Simulation summary

r²SCAN on r²SCAN+rVV10 geometries run on substrate-free ZrO₂ film 6 cation layers thick, cut parallel to the (100) plane of the non-polar Pbcn crystal, 1 adsorbed H₂O per face per 29 Å² surface unit cell, indices based on a 5.0 × 5.6 × 5.2 Å unit cell (remark: not checked against measurements; the Pbcn crystal isn't quite a minimum; sensitive to the arrangement of H) finished: absolute difference in E_vac between the top and bottom surfaces = 0.00 eV
PBEsol on r²SCAN+rVV10 geometries run on unsupported 6-cation-layer HfO₂ (001) slab cleaved from the tetragonal P42/nmc phase, 2 adsorbed H₂O per face per 25 Å² surface unit cell, indices based on a 3.6 × 3.6 × 5.2 Å unit cell (remark: not checked against measurements; the film left that phase as it relaxed, and what it became depends on the search; sensitive to the arrangement of H) finished: absolute difference in E_vac between the top and bottom surfaces = 0.81 eV